- aragonite-type europium(II) carbonate: DFT (r2SCAN) computed band gap 0.44 eV
- TaO<sub>2</sub>F (tantalum dioxyfluoride) in Imma: DFT (r2SCAN) energy above hull 38 meV/atom, cohesive energy 6.87 eV/atom, density 6.35 g/cm³, formation energy with spin-orbit coupling -3.240 eV/atom
- Tm2Cu2In in P4/mbm: DFT (r2SCAN) (remark: without LO-TO splitting) highest zone-center phonon frequency 190 cm⁻¹
- CoIn<sub>2</sub>O<sub>6</sub>Sn in R3, at 300 K: r2SCAN+U cubic forces at classical thermal displacements percent of harmonic 15, four phonon percent of heat carrying phonons scattering 4, tunnelling percent of conductivity 3